ZrRuCo4 (F-43m), +1% biaxial strain in the (001) plane by DFT-r2SCAN → average DOS within approximately ±0.2 eV of the Fermi level 0.971 states/eV per atom, spin polarisation in the vicinity of the Fermi level -51.24 %, maximum atom-resolved spin moment 1.749 μB
intermetallic BaMn<sub>2</sub>Pb<sub>2</sub> (No. 139) by PBEsol+DMFT → largest persistent d-electron local moment in the paramagnet 3.684 μB, largest instantaneous d-electron local moment 3.787 μB
intermetallic W<sub>2</sub>MoCo<sub>3</sub> (No. 25) by DFT-HSE06 → V/N 12.8 Å³ per atom
Sb<sub>2</sub>O<sub>2</sub>Se (No. 71) by DFT-r2SCAN → reflectance (589 nm) 40.78 %, n at 589 nm 4.060, imaginary part of the refractive index at 589 nm 1.349, n at 193 nm 1.339, imaginary part of the refractive index at 193 nm 1.154
intermetallic W<sub>2</sub>Ru<sub>7</sub>Ir (No. 156) by DFT-HSE06 → E<sub>f</sub> 0.02 eV per atom
ordered Sr<sub>2</sub>AlGeAs<sub>0.5</sub>P<sub>0.5</sub> (No. 6) by DFT-HSE06 → absorption edge at α = 10 μm⁻¹ 1.357 eV, reflectance (589 nm) 35.45 %, n at 589 nm 3.546, n at 193 nm 1.313, imaginary part of the refractive index at 193 nm 1.820
Pd6AgAl2 (Fmmm) by MACE-MPA-0 (machine-learned potential) → G<sub>H</sub> 46.26 GPa, isotropic Young's modulus in the Voigt–Reuss–Hill (VRH) scheme 125.2 GPa, isotropic Poisson ratio (VRH) 0.354, longitudinal sound velocity v<sub>l</sub> (polycrystalline) 4.595 km/s, transverse elastic wave velocity in the polycrystal 2.187 km/s, Debye temperature from elastic constants 295.2 K
YW4Cu3O12 (Im-3), on the lattice of YCr4Cu3O12 by DFT-r2SCAN → average DOS within approximately ±0.4 eV of the Fermi level 0.382 states/eV per atom, G<sub>H</sub> 55.96 GPa, isotropic Young's modulus in the Voigt–Reuss–Hill (VRH) scheme 160.5 GPa, single-crystal elastic constant C11 645.1 GPa, single-crystal elastic constant C12 284.3 GPa, single-crystal elastic constant C44 18.40 GPa